Calculations on Sr2ZrTiO6 [P21/c] with r2SCAN yield a density of 5.259 g/cm³, a mean distance to the nearest neighbour of 2.100 Å, a lattice constant a of 5.692 Å, a lattice constant b of 5.679 Å, a lattice constant c of 9.824 Å and a β of the conventional cell of 125.3 °.
With HSEsol, we obtain for KNaPH [P3m1] (-1.5% strain applied along the [11-20] axis) an electron effective mass of 0.28 electron masses.
With HSE06@PBE, we obtain for CaZnO2 [Pmmn] a computed smallest direct gap of 4.650 eV.
Calculations on AgAu5In4Sb4 [P-1] (at 3 GPa) with r2SCAN yield a longest distance from In to its first shell of neighbours of 2.887 Å and a change in volume of -3.782 %.
Calculations on ReNiSn [F-43m] with rMS-RPBEl yield a computed band gap of 0.00 eV.
Calculations on Ga3Al5N7P [P3m1] with r2SCAN+D3(BJ) (remark: doubtful: it includes the strain energy of another functional's geometry) yield a formation energy of -1.08 eV per atom.
With HSE06, we obtain for RhCo3Ni2Ga6 [I4/mmm] ((110) plane strained biaxially by +1.5%) a magnetic moment of 0.36 μB per atom.
Calculations on Ti3VC2P2 [P-3m1] (+1.2% strain applied along the [0001] axis) with r2SCAN+D3(BJ) yield a density of states within about 0.4 eV of the Fermi level of 0.427 states/eV per atom, an energy relative to the unstrained cell of 1.778 meV/atom and a uniaxial stress, positive in tension of 3.721 GPa.
With PET-OMAD-S (machine-learned potential), we obtain for CdHg3STe3 [Pmm2] a volume of 31.9 Å³ per atom.
Calculations on a sheet of WMoS3Se with HSE06 yield a computed smallest direct gap of 2.150 eV and a hole mass (harmonic mean over directions) of 0.438 m_e.
With r2SCAN, we obtain for InAs [Pa-3] (remark: doubtful: two programs disagree under PBEsol) a density of 6.035 g/cm³. Experimentally, InAs (F-43m) has a density of 5.672 g/cm³ (single crystal, 293 K).
Calculations on Ge3Si2C [P3m1] (under an applied pressure of 2 GPa) with r2SCAN yield a lattice constant a of 3.665 Å, a lattice constant c of 18.39 Å, a density of 4.440 g/cm³, a mean distance to the nearest neighbour of 2.176 Å, a shortest distance from Si to its first shell of neighbours of 1.913 Å and a longest distance from Si to its first shell of neighbours of 2.398 Å.
Calculations on Co3Ge [Cmcm] (spins ferromagnetic) with RPA@PBEsol (remark: doubtful: it includes the strain energy of another functional's geometry) yield a formation energy of -0.06 eV per atom.
With HSE06, we obtain for Fe5Pt4Ni [Pmmm] ((001) plane strained biaxially by +3.6%) a computed band gap of 0.00 eV.
With MACE-MPA-0 (machine-learned potential), we obtain for Li2TaO3 [Immm] a formation energy of -2.49 eV per atom.
Calculations on COS [R3m] ((10-10) plane strained biaxially by +2%) with HSE06+D3 yield a lattice constant c of 6.002 Å, a density of 1.413 g/cm³, a mean distance to the nearest neighbour of 1.290 Å, a shortest distance from S to its first shell of neighbours of 1.547 Å and a longest distance from S to its first shell of neighbours of 1.547 Å. When unstrained COS (F0_2, R3m) is measured, a = 6.21, c = 5.87 Å (below 135 K).